Calculated properties

At the r²SCAN level, AuPt2Si4 [R-3m] (remark: elastically unstable) shows a D_calc of 9.99 g/cc.
At the r²SCAN level, Np2NCl3 [C2/m] shows an energy above hull (E_hull) of 0.0 meV atom⁻¹, an energy of cohesion of 5.13 eV atom⁻¹, a D_calc of 6.63 g/cc and a formation enthalpy with spin-orbit coupling of -2.168 eV atom⁻¹.
According to r²SCAN, In4Pd5Ti [P4/mmm] has a real part of the relative permittivity at 633 nm of -4.6 and an imaginary relative permittivity (2nk) at 633 nm of 13.
According to r²SCAN + SOC, CsLiLa2O4 [Cmcm] has a SOC-induced valence-band spin splitting of 0.00 meV, a VB spin-splitting coefficient α of 0.00 eV Å, a spin splitting ΔCB of 0.00 meV and a conduction-band spin-splitting coefficient α of 0.00 eV Å.
According to r²SCAN, Al4GaZn3La2 [P-4m2] (remark: metallic, and in good metals electrons carry most of the heat) has a B/G of 1.69, a longitudinal sound velocity of 5.07 km/s, a shear sound velocity of 2.92 km/s, a Debye sound velocity vD of 3.24 km/s, a θ_Debye of 355 K and a κL,min of 0.82 W m⁻¹ K⁻¹.
According to r²SCAN+rVV10 shifted to the HSE06 gap, U3CdRb2S8 [R3m] has a long-wavelength refractive index of 2.29, a clamped-ion dielectric permittivity ε(∞) of 5.26, a real refractive index (589 nm) of 2.93, a long-wavelength birefringence of 0.520, a Δn at 589 nm of 1.311 and a direct absorption onset at α = 1 μm⁻¹ of 2.23 eV.
At the HSE06 level, AgZn2GaSe4 [Pm] shows a calculated bandgap of 0.56 eV.
According to r²SCAN, Sc6Fe2In [Immm] has a magnetization M of 0.15 Bohr magnetons per atom.
At the r²SCAN shifted to the HSE06 gap level, PdV3O9 [C2/c] shows a calculated optical absorption onset relative to Eg of 0.10 eV, a direct absorption onset at α = 10 μm⁻¹ of 2.06 eV, a linear absorption coefficient (direct transitions, 589 nm) of 17 per μm and a limiting efficiency of a 0.5-micrometre-thick solar cell based on the direct absorption spectrum of 27.1 %.
At the HSE06 level, In3O7P [R3m] shows a calculated lowest direct bandgap of 3.85 eV and a calculated energy gap including spin-orbit interaction of 3.84 eV.
At the r²SCAN level, SnZnTb [P63/mmc] shows a 5p-projected electron count per Sn site in the occupied bands of 3.5 and a normalized first moment of the occupied Sn 5p projected density of states about EF of -2.66 eV.
According to r²SCAN+U, Pu2CeBr8 [Cm] has an atomic volume of 33.2 Å3/atom.